First-principles data

| Formula | Symmetry | System | Theory | Strain energy per atom [meV per atom] | Average in-plane stress (σ_xx + σ_yy)/2 (tensile > 0) [GPa] |
|---|---|---|---|---|---|
| O6Ru2Sr | P-31m, no. 162 | -4.5% biaxial strain in the (0001) plane | PET-MAD-S 1.6+D3(BJ) (machine-learned potential) | 41.37 | -9.909 |